Simulation summary

We ran r2SCAN+rVV10 on trigonal ordered GaSb₀.₅As₁.₅ in P3m1, no. 156 and found that its formation energy is -0.26 eV per atom.
We ran r2SCAN+rVV10 on orthorhombic mercuric selenide in Pnma, no. 62 and found that its formation energy is -0.21 eV per atom. When HgSe (F-43m) is measured, the formation enthalpy is -10.35 kcal/mol (298 K).
When orthorhombic IrFeV₂ in Pccm, no. 49 is calculated with r2SCAN meta-GGA, the formation energy is -0.41 eV per atom.
When rhombohedral WIn₃O₆ in R3̄, no. 148 is calculated with r2SCAN+U, the formation energy is -1.81 eV per atom.
When orthorhombic MnW₄Si₂ in Cmme, no. 67 is calculated with r2SCAN meta-GGA, the formation energy is -0.19 eV per atom.
We ran r2SCAN meta-GGA on tetragonal Mn₄W₂TiB₄ in I4/mmm, no. 139 and found that its formation energy is -0.32 eV per atom.
When orthorhombic Co₂TaAs₃ in Cmcm, no. 63 is calculated with r2SCAN+rVV10, the formation energy is -0.07 eV per atom.
We ran r2SCAN+rVV10 on ZrMoO5 in P-1 and found that its formation energy is -2.75 eV per atom.
We ran r2SCAN meta-GGA on orthorhombic RuBa₃O₅ in Pnnm, no. 58 and found that its formation energy is -2.41 eV per atom.
When cubic Rh₈Mn₇S in Pm3̄m, no. 221 is calculated with r2SCAN+rVV10, the formation energy is -0.39 eV per atom.
We ran r2SCAN meta-GGA on MgMoO in Cm (no spin) and found that its formation energy is -1.81 eV per atom.
When tetragonal WZrMgN₄ in P4₁22, no. 91 (no spin) is calculated with r2SCAN meta-GGA, the formation energy is -1.10 eV per atom.